Compound	Symmetry	Theory	Result
La2 Ni2 Sn1	C2/c	r2SCAN	ħω_p (intraband, unscreened) 1.82 eV; smallest principal value of unscreened ħω_p 1.47 eV; energy of the lowest-lying plasmon 12.65 eV; opaque-surface solar absorptance α_sol 43 %; visible light transmittance of a 10 nm film 21 %; width of the hyperbolic frequency range 0.00 eV
YbBe2Si2	P4/nmm	r2SCAN	ħω_p (intraband, unscreened) 3.57 eV; smallest principal value of unscreened ħω_p 2.25 eV; energy of the lowest-lying plasmon 16.58 eV; opaque-surface solar absorptance α_sol 45 %; visible light transmittance of a 10 nm film 26 %; width of the hyperbolic frequency range 0.00 eV
Co1 Nb2	I4/mcm	r2SCAN	ħω_p (intraband, unscreened) 3.67 eV; energy of the lowest-lying plasmon 10.33 eV; localized surface plasmon resonance quality factor −ε_1/ε_2 at 633 nm 0.17; opaque-surface solar absorptance α_sol 35 %; visible light transmittance of a 10 nm film 15 %; width of the hyperbolic frequency range 0.00 eV
Mg1 Pt2 Zn3	P6/mmm	r2SCAN	ħω_p (intraband, unscreened) 5.33 eV; smallest principal value of unscreened ħω_p 4.10 eV; energy of the lowest-lying plasmon 13.71 eV; localized surface plasmon resonance quality factor −ε_1/ε_2 at 633 nm 0.69; opaque-surface solar absorptance α_sol 32 %; visible light transmittance of a 10 nm film 33 %
Al1 Ir1 Rh1 Sc1	F-43m	r2SCAN	ħω_p (intraband, unscreened) 2.53 eV; energy of the lowest-lying plasmon 17.38 eV; localized surface plasmon resonance quality factor −ε_1/ε_2 at 633 nm 0.37; opaque-surface solar absorptance α_sol 43 %; visible light transmittance of a 10 nm film 36 %; ⟨ε_2^inter⟩ (800–2500 nm) 49
Zr2WIn	P4/mmm	r2SCAN	ħω_p (intraband, unscreened) 3.92 eV; smallest principal value of unscreened ħω_p 3.21 eV; energy of the lowest-lying plasmon 16.32 eV; opaque-surface solar absorptance α_sol 47 %; visible light transmittance of a 10 nm film 20 %; width of the hyperbolic frequency range 0.00 eV
MgAu2Zn4	P42/mnm	r2SCAN	ħω_p (intraband, unscreened) 6.82 eV; smallest principal value of unscreened ħω_p 6.43 eV; energy of the lowest-lying plasmon 11.12 eV; localized surface plasmon resonance quality factor −ε_1/ε_2 at 633 nm 0.50; opaque-surface solar absorptance α_sol 24 %; visible light transmittance of a 10 nm film 20 %
Rh1 Te1 Y2	R3m	r2SCAN+rVV10	ħω_p (intraband, unscreened) 3.24 eV; smallest principal value of unscreened ħω_p 3.04 eV; energy of the lowest-lying plasmon 13.86 eV; interband absorption onset energy 0.64 eV; opaque-surface solar absorptance α_sol 58 %; visible light transmittance of a 10 nm film 35 %
Mg4 Pd15 Sb1	P4/mmm	r2SCAN	ħω_p (intraband, unscreened) 3.95 eV; smallest principal value of unscreened ħω_p 3.67 eV; localized surface plasmon resonance quality factor −ε_1/ε_2 at 633 nm 0.29; opaque-surface solar absorptance α_sol 34 %; visible light transmittance of a 10 nm film 22 %; width of the hyperbolic frequency range 0.00 eV
Al1 Ga1 Mo1	P-1	r2SCAN	ħω_p (intraband, unscreened) 1.76 eV; smallest principal value of unscreened ħω_p 1.56 eV; energy of the lowest-lying plasmon 18.15 eV; opaque-surface solar absorptance α_sol 49 %; visible light transmittance of a 10 nm film 20 %; width of the hyperbolic frequency range 0.00 eV
NbMo	Pm-3m	r2SCAN	ħω_p (intraband, unscreened) 8.37 eV; energy of the lowest-lying plasmon 11.00 eV; localized surface plasmon resonance quality factor −ε_1/ε_2 at 633 nm 0.17; opaque-surface solar absorptance α_sol 32 %; visible light transmittance of a 10 nm film 20 %; ⟨ε_2^inter⟩ (800–2500 nm) 31
Ca5AuGa2	I4/mcm	r2SCAN	ħω_p (intraband, unscreened) 2.42 eV; energy of the lowest-lying plasmon 3.61 eV; width of the transparent window on the high-energy side of the plasmon 0.00 eV; localized surface plasmon resonance quality factor −ε_1/ε_2 at 633 nm 0.39; opaque-surface solar absorptance α_sol 38 %; visible light transmittance of a 10 nm film 34 %
Ca1 Ir1 Zn1	Imma	r2SCAN	ħω_p (intraband, unscreened) 3.76 eV; smallest principal value of unscreened ħω_p 3.28 eV; energy of the lowest-lying plasmon 11.81 eV; localized surface plasmon resonance quality factor −ε_1/ε_2 at 633 nm 0.32; opaque-surface solar absorptance α_sol 40 %; visible light transmittance of a 10 nm film 31 %
Ag11 Sr3	Immm	r2SCAN	ħω_p (intraband, unscreened) 4.91 eV; smallest principal value of unscreened ħω_p 4.64 eV; energy of the lowest-lying plasmon 7.50 eV; localized surface plasmon resonance quality factor −ε_1/ε_2 at 633 nm 1.5; opaque-surface solar absorptance α_sol 25 %; visible light transmittance of a 10 nm film 42 %
Ru2 Si1 Y2	C2/c	r2SCAN	ħω_p (intraband, unscreened) 2.20 eV; smallest principal value of unscreened ħω_p 1.66 eV; energy of the lowest-lying plasmon 14.87 eV; opaque-surface solar absorptance α_sol 44 %; visible light transmittance of a 10 nm film 21 %; width of the hyperbolic frequency range 0.00 eV
TiNi4Ir	F-43m	r2SCAN	ħω_p (intraband, unscreened) 2.88 eV; energy of the lowest-lying plasmon 9.31 eV; opaque-surface solar absorptance α_sol 34 %; visible light transmittance of a 10 nm film 13 %; ⟨ε_2^inter⟩ (800–2500 nm) 72
Ba1 Mg6 Y1	P-6m2	r2SCAN	ħω_p (intraband, unscreened) 3.05 eV; smallest principal value of unscreened ħω_p 2.91 eV; energy of the lowest-lying plasmon 10.23 eV; localized surface plasmon resonance quality factor −ε_1/ε_2 at 633 nm 1.1; opaque-surface solar absorptance α_sol 32 %; visible light transmittance of a 10 nm film 37 %
MoNi2Rh	I-4m2	r2SCAN	ħω_p (intraband, unscreened) 4.83 eV; smallest principal value of unscreened ħω_p 4.20 eV; energy of the lowest-lying plasmon 9.49 eV; opaque-surface solar absorptance α_sol 35 %; visible light transmittance of a 10 nm film 8 %; width of the hyperbolic frequency range 0.00 eV
Cs1 Cu2 Se2	I4/mmm	r2SCAN	ħω_p (intraband, unscreened) 2.48 eV; smallest principal value of unscreened ħω_p 1.04 eV; energy of the lowest-lying plasmon 1.35 eV; width of the transparent window on the high-energy side of the plasmon 0.55 eV; opaque-surface solar absorptance α_sol 72 %; visible light transmittance of a 10 nm film 73 %
Ag1 Au1 Zn2	Cm	r2SCAN	ħω_p (intraband, unscreened) 8.28 eV; smallest principal value of unscreened ħω_p 7.64 eV; localized surface plasmon resonance quality factor −ε_1/ε_2 at 633 nm 1.2; opaque-surface solar absorptance α_sol 22 %; visible light transmittance of a 10 nm film 27 %; width of the hyperbolic frequency range 0.00 eV
La2FeZnN	P4/mmm	r2SCAN	ħω_p (intraband, unscreened) 2.90 eV; smallest principal value of unscreened ħω_p 2.84 eV; energy of the lowest-lying plasmon 12.19 eV; localized surface plasmon resonance quality factor −ε_1/ε_2 at 633 nm 0.29; opaque-surface solar absorptance α_sol 41 %; visible light transmittance of a 10 nm film 30 %
AmScSb	P4/nmm	r2SCAN+rVV10	ħω_p (intraband, unscreened) 2.06 eV; smallest principal value of unscreened ħω_p 1.72 eV; energy of the lowest-lying plasmon 13.87 eV; opaque-surface solar absorptance α_sol 63 %; visible light transmittance of a 10 nm film 47 %; width of the hyperbolic frequency range 0.00 eV
Hf4 In5 Mg1	P4/mmm	r2SCAN	ħω_p (intraband, unscreened) 4.35 eV; smallest principal value of unscreened ħω_p 2.88 eV; energy of the lowest-lying plasmon 13.65 eV; opaque-surface solar absorptance α_sol 42 %; visible light transmittance of a 10 nm film 21 %; width of the hyperbolic frequency range 0.00 eV
Ac1 N1 Rh1 Si1	P4/nmm	r2SCAN	ħω_p (intraband, unscreened) 3.86 eV; smallest principal value of unscreened ħω_p 3.72 eV; energy of the lowest-lying plasmon 15.05 eV; opaque-surface solar absorptance α_sol 61 %; visible light transmittance of a 10 nm film 59 %; width of the hyperbolic frequency range 0.00 eV
Ge2 Li1 Sr1	Pnma	r2SCAN	ħω_p (intraband, unscreened) 3.13 eV; smallest principal value of unscreened ħω_p 1.37 eV; energy of the lowest-lying plasmon 1.30 eV; interband absorption onset energy 0.43 eV; width of the transparent window on the high-energy side of the plasmon 0.00 eV; opaque-surface solar absorptance α_sol 61 %
C4 Nb1 Ta1 Ti2	P2/m	r2SCAN	ħω_p (intraband, unscreened) 6.04 eV; smallest principal value of unscreened ħω_p 5.97 eV; energy of the lowest-lying plasmon 23.20 eV; opaque-surface solar absorptance α_sol 48 %; visible light transmittance of a 10 nm film 44 %; width of the hyperbolic frequency range 0.00 eV
ZrAuSb2	Amm2	r2SCAN	ħω_p (intraband, unscreened) 5.68 eV; smallest principal value of unscreened ħω_p 5.25 eV; energy of the lowest-lying plasmon 16.15 eV; localized surface plasmon resonance quality factor −ε_1/ε_2 at 633 nm 0.06; opaque-surface solar absorptance α_sol 40 %; visible light transmittance of a 10 nm film 25 %
In1 Nd1 Pt1	P-62m	r2SCAN	ħω_p (intraband, unscreened) 3.60 eV; smallest principal value of unscreened ħω_p 3.08 eV; energy of the lowest-lying plasmon 13.56 eV; opaque-surface solar absorptance α_sol 45 %; visible light transmittance of a 10 nm film 24 %; width of the hyperbolic frequency range 0.00 eV
Al3 Dy1	R-3m	r2SCAN	ħω_p (intraband, unscreened) 4.27 eV; energy of the lowest-lying plasmon 15.04 eV; opaque-surface solar absorptance α_sol 39 %; visible light transmittance of a 10 nm film 14 %; width of the hyperbolic frequency range 0.00 eV; ⟨ε_2^inter⟩ (800–2500 nm) 35
Cd1 Lu1 Sn1	I4/mmm	r2SCAN	ħω_p (intraband, unscreened) 4.05 eV; smallest principal value of unscreened ħω_p 2.85 eV; energy of the lowest-lying plasmon 12.96 eV; opaque-surface solar absorptance α_sol 45 %; visible light transmittance of a 10 nm film 20 %; width of the hyperbolic frequency range 0.00 eV
Y2CuAg3	P4mm	r2SCAN	ħω_p (intraband, unscreened) 4.26 eV; smallest principal value of unscreened ħω_p 3.64 eV; energy of the lowest-lying plasmon 10.50 eV; opaque-surface solar absorptance α_sol 48 %; visible light transmittance of a 10 nm film 26 %; width of the hyperbolic frequency range 0.00 eV
Al1 Ru1 Ti1	Cmcm	r2SCAN	ħω_p (intraband, unscreened) 3.59 eV; smallest principal value of unscreened ħω_p 2.87 eV; energy of the lowest-lying plasmon 18.35 eV; opaque-surface solar absorptance α_sol 48 %; visible light transmittance of a 10 nm film 20 %; width of the hyperbolic frequency range 0.00 eV